Calculated properties

formula, symmetry, case, method, remark, result
ZrSe, P4/nmm, -, HSE06, -, density of states within about 0.4 eV of the Fermi level 0.397 states/eV per atom
Co3Ni2ZnSi9, C2/m, close pair, r2SCAN+rVV10, -, density of states within about 0.4 eV of the Fermi level 0.308 states/eV per atom
HfCoAl, P31m, "zinc substitutional on cobalt (9-fold site), 1/9 substitution", PBEsol, -, density of states within about 0.4 eV of the Fermi level 0.642 states/eV per atom
Ta5AlSi2, Fmmm, -, r2SCAN+SOC, -, density of states within about 0.4 eV of the Fermi level 0.233 states/eV per atom
Ru7B3, P6_3mc, "cadmium substitutional on ruthenium (site 1 of 3), 1/28 substitution", PBEsol, -, density of states within about 0.4 eV of the Fermi level 0.843 states/eV per atom
CaMgY2, P4mm, -, r2SCAN, -, density of states within about 0.4 eV of the Fermi level 1.289 states/eV per atom
YPd4P2, P42/mnm, "neutral Pd-on-P antisite, 28-atom cell", r2SCAN, -, density of states within about 0.4 eV of the Fermi level 0.546 states/eV per atom
Nb8Ge, Fmmm, "neutral niobium vacancy (next to 2 Ge and 12 Nb), 36-site supercell", r2SCAN+SOC, -, density of states within about 0.4 eV of the Fermi level 0.931 states/eV per atom
MgZr6Al, P4/mmm, "indium substitutional on magnesium, 1/4 substitution", r2SCAN, -, density of states within about 0.4 eV of the Fermi level 0.857 states/eV per atom
Ta3AlC2, P63/mmc, -, PBEsol, -, density of states within about 0.4 eV of the Fermi level 0.198 states/eV per atom
δ-AuSn, P63/mmc, "Si substituting for Sn, 6.25% Si", r2SCAN, -, density of states within about 0.4 eV of the Fermi level 0.307 states/eV per atom
Y5C, R-3m, -, LDA, -, density of states within about 0.4 eV of the Fermi level 1.255 states/eV per atom
Mg2ScZn, P4mm, -, LDA, -, density of states within about 0.4 eV of the Fermi level 0.680 states/eV per atom
YAu2Al3, P6/mmm, "tin substitutional on aluminum, 1/18 substitution", PBEsol, -, density of states within about 0.4 eV of the Fermi level 0.305 states/eV per atom
Ti7VMo4Co4, Amm2, mid pair, HSE12s, -, density of states within about 0.4 eV of the Fermi level 0.420 states/eV per atom
D024 TiPt3, P6_3/mmc, "hafnium substitutional on platinum (site 1 of 2), 1/24 substitution", HSE06, -, density of states within about 0.4 eV of the Fermi level 0.308 states/eV per atom
Pd6Au5Al, Immm, "neutral palladium vacancy (next to 2 Al, 6 Au and 5 Pd), 24-site supercell", r2SCAN, -, density of states within about 0.4 eV of the Fermi level 0.354 states/eV per atom
CuHfP2, P4/nmm, -, r2SCAN+rVV10, -, density of states within about 0.4 eV of the Fermi level 0.257 states/eV per atom
NiAgIn4, P4/mmm, "neutral nickel antisite on the silver site, 24-site supercell", HSE03, -, density of states within about 0.4 eV of the Fermi level 0.358 states/eV per atom
WMoCrC3, P-6, "nickel substitutional on chromium, 1/6 substitution", r2SCAN+rVV10, -, density of states within about 0.4 eV of the Fermi level 0.338 states/eV per atom
Mg2AgGa8, P4/mmm, "neutral gallium vacancy (site 2 of 3), 33-site supercell", MS-PBEl, -, density of states within about 0.4 eV of the Fermi level 0.361 states/eV per atom
HfV3N4, Pm-3m, -, r2SCAN+D3(BJ), -, density of states within about 0.4 eV of the Fermi level 0.828 states/eV per atom
B2 PtAl, Pm-3m, -, MS1, -, density of states within about 0.4 eV of the Fermi level 0.332 states/eV per atom
Pd2NiTe6, P-31m, "neutral Pd vacancy, 27-atom cell", HSE06, -, density of states within about 0.4 eV of the Fermi level 0.403 states/eV per atom
Cs2TaBr2I4, C2/m, "K substituting for Cs, 1 in 8", PBEsol, -, density of states within about 0.4 eV of the Fermi level 0.704 states/eV per atom
La2Rh4CuSn3, P-4m2, "neutral tin vacancy (4-fold site), 30-site supercell", PBEsol, -, density of states within about 0.4 eV of the Fermi level 0.597 states/eV per atom
MgTi4O8, I-4m2, "neutral oxygen vacancy (3-fold site), 26-site supercell", r2SCAN, "doubtful: the average over energy may be far from the value at the Fermi level itself, and can even change the other way", density of states within about 0.4 eV of the Fermi level 0.383 states/eV per atom
Sn6PbGeSi4, C222, -, r2SCAN, -, density of states within about 0.4 eV of the Fermi level 0.044 states/eV per atom; energy of mixing from Sn3GeSi2 and Sn3PbSi2 in the I-4m2 structure 5.285 meV/atom
MoVS3Se, Pmm2, "neutral S vacancy (site 2 of 3), 24-atom cell", vdW-DF2, -, density of states within about 0.4 eV of the Fermi level 0.490 states/eV per atom
ZrTiCu, P4/nmm, "V substituting for Ti, 1 in 8", HISS, -, density of states within about 0.4 eV of the Fermi level 0.485 states/eV per atom
Fe3Pd5, Cmmm, -, PBEsol, -, density of states within about 0.4 eV of the Fermi level 0.854 states/eV per atom; spin polarisation near the Fermi level -57.87 %; largest spin moment on one atom 3.130 μB
Hf5TaC2, P3m1, -, r2SCAN-L, -, density of states within about 0.4 eV of the Fermi level 0.746 states/eV per atom